Compound	Space group	Case	Functional	Remark	Result
Al(CH3)F2(a) → AlF2(a) + CH3(a), RuAl(110), Al/Ru termination	-	-	RPBE//rev-vdW-DF2	this method puts whole depositions too far uphill	ΔrE for separately adsorbed species 0.00 eV
the reaction Al(C2H5)I2* → Al(C2H5)I* + I* on Al/Cu-terminated η2-CuAl(001) (axes b < c < a)	-	-	rev-vdW-DF2	this method missed its lab check	reaction barrier measured from the adsorbed reactant 0.27 eV; apparent activation energy relative to the gas-phase reactant -2.06 eV
gas-phase addition W((CH3)3CN)2(N(CH3)2)2 + HCl → W((CH3)3CNH)((CH3)3CN)(N(CH3)2)2Cl	-	-	ωB97X-D3(BJ)	-	molar activation entropy from infinitely separated reactants along the singlet reaction path at 1 bar and 298 K -157.3 J/(mol K); ΔE_ZPE (singlet TS minus separated reactants) 2.1 kJ mol⁻¹
pristine CoSi2(111) terminated by a complete Si–Co–Si triple layer	-	Cl atom (bonded to Mo, and to Si of the surface; one of 2 alike) of intact adsorbed MoCl5, θ = 0.91 nm⁻²	PBEsol ΔSCF on r²SCAN+rVV10 geometries	not checked against measurements; at best metastable, as a reacted form is lower	BE(Cl 2p3/2) + Φ(adsorbate-free surface) − BE(Cl 2p3/2, Cl bonded to H in HCl gas) -3.22 eV
amorphous indium-zinc oxide (2:1 In:Zn)	-	O atom (bonded to 2 In and 1 Zn; 3.03 Å from the defect) at interstitial H (charge -1; as H on metal; nearest metals Zn at 1.6 Å, Zn at 2.4 Å, In at 2.7 Å, In at 3.3 Å and In at 3.4 Å)	HSE06 on r²SCAN geometries	such values missed their lab check; a learned potential made the glass; usually not the lowest form at this charge	¹⁷O quadrupolar coupling constant C_Q 5.32 MHz
α-Al2O3 (1-102) surface without adsorbates	-	etch step *OH + *OH → *O + H2O(g) (H2O forming from OH and a neighbouring OH; once the site has reacted with 2 HCl), simulation cell of 1.22 nm²	HSE06-D3(BJ)//r²SCAN+rVV10	not checked against measurements; a better way to the gas may need less	energy required to desorb the volatile reaction product 2.47 eV
cubic AlOs	Pm-3m	substitutional Si on the Al site	r²SCAN	not checked against measurements	solution energy of Si relative to bulk Si and bulk Al -0.24 eV
RuCp2 adsorbed on AlN(10-10), with one NH2 on each top Al and one H on each top N	-	non-dissociative adsorption, θ = 1.08 nm⁻²	r²SCAN+rVV10	-	distortion energy of the surface on adsorption 0.01 eV; adsorbate strain energy (distortion/interaction analysis) 0.00 eV; adsorbate-slab interaction energy, excluding deformation energies -0.61 eV; nonlocal correlation contribution to the adsorption energy (dispersion) -0.44 eV
diamond (C)	-	Al–Ge complex (Al_{C}–Ge_{C}), energetically preferred configuration in each charge state	DD-r²SCAN	-	relaxation volume ΔV_rel of the +1 charge state, Fermi energy at the valence band edge 17.3 Å³; V_rel (q = +1, EF = CBM) 18.2 Å³; dE_f/dε_∥ ((001) biaxial strain, tension positive, charge state +1, EF = E_VBM) -905 meV/%; rate of change of the formation energy with uniaxial-stress tensile strain along [110], q = +1, Fermi energy at the valence band edge, lowest value over orientations -604 meV/%; formation energy change per unit tensile strain under [110] uniaxial stress, highest value over orientations, q = +1, EF at the valence band maximum -292 meV/%
amorphous InGaZnO_x (In/Ga/Zn molar ratio 4/1/1)	-	O atom (bonded to 2 In, 1 Ga and 1 Zn; 3.64 Å from the defect) at an O vacancy holding one H (charge +1; as H on metal; the missing O was bonded to 2 In and 1 Ga; nearest metals Ga at 1.7 Å, In at 2.4 Å, In at 2.6 Å, In at 3.3 Å and In at 3.6 Å)	r²SCAN	not checked against measurements; a learned potential made the glass; without the cell's charged background, about 0.2 eV higher per unit of positive charge; with the core hole its sign may differ	O 1s binding energy shift without final-state effects, relative to the O average in the defect-free film 0.26 eV; initial-state O 1s core-level shift (CLS) from the same atom's binding energy in the pristine structure 0.09 eV
SeZn	-	substitutional P on the Se site, -1 charge state, excluding phonon scattering by free carriers	r²SCAN + T-matrix and Boltzmann transport	this method missed its lab check on dopants that give free carriers; the defect's scattering is probably a little low	threshold defect concentration (10% decrease in lattice thermal conductivity κ_lat, 300 K) 8.6e+19 cm^-3
the reaction CH3CH(CH3)OH* → CH3C(CH3)OH* + H* on Mo(110) precovered with 3.6 PF3 per nm²	-	1.12 nm² cell	r²SCAN+rVV10//rev-vdW-DF2	the same calculation in rev-vdW-DF2 missed its lab check on clean surfaces' barriers; any barrier to entering the layer is left out	apparent activation energy relative to the gas-phase reactant -0.55 eV